Simulation summary

AlGaSb2 in #115 / DFT-LDA / volume per atom 28.5 A^3/atom
Mo4S3Se4Te in #6, under uniaxial strain of +0.5% in the [010] direction / HSE06@PBE / computed minimum direct energy gap 1.575 eV
SrAgFeO3 in #10 / GGA-PBEsol / density of electronic states g(E) within roughly 0.4 eV on either side of the Fermi level 0.267 states/eV per atom / spin polarisation near the Fermi level -93.98 % / highest spin moment of any atom 2.591 μB
Zn2SiO4-II, (001) biaxial strain, ε = -3% / GGA-PBE / computed minimum direct energy gap 2.771 eV [experiment: unstrained Zn2SiO4 (willemite, R-3): band gap 5.4 eV]
Pb2AlTaO6 in P4/mmm, +0.5% biaxial strain in the (001) plane / GGA-PBE / hole effective mass (harmonic mean over directions) 0.492 m_e / strain energy per atom 0.569 meV/atom / mean in-plane normal stress in the tension-positive convention 1.651 GPa
SnZnO2 in #99, at 2 gigapascals / PBE+D3(BJ) / volume per atom 14.8 A^3/atom
A15 Mo3Ga, at 4.5 gigapascals / WC / density of electronic states g(E) within roughly 0.2 eV on either side of the Fermi level 0.457 states/eV per atom
ZrSiS in #129 / AM05 / wavenumber of the lowest-lying optical phonon at the Brillouin zone centre (negative if imaginary) 134.7 1/cm
Li4CaB2O6 in #58, (100) biaxial strain, ε = +3% / PET-MAD-S 1.6 (machine-learned potential) / volume per atom 10.2 A^3/atom
InGaSb2 in Cm, Cm order with 39% unlike pairs / GGA-PBEsol (remark: doubtful: it includes the strain energy of another functional's geometry) / formation energy from the elements -0.08 eV per atom
MgSn2GeO4 in Cm, at 0.5 GPa / rev-vdW-DF2 / average electron effective mass 2.52 m_e
CaSn in #63, under uniaxial strain of +1% in the [001] direction / WC / volume per atom 29.7 A^3/atom